DFT results

crystal  case  theory  remark  298 K reaction entropy at 1 bar [J/(mol K)]  vibrational zero-point term in Δ$_r$H [kJ mol⁻¹]
gas-phase reaction MoOF4 + Si(OH)2(OSiH3)2 → MoO(OSi(OH)(OSiH3)2)F3 + HF  second reactant: a molecular model of a geminal silanol; surface modeled: silica  ωB97X-D3(BJ)  the new group bends back onto the metal, which a surface may not allow  -50.2  -3.5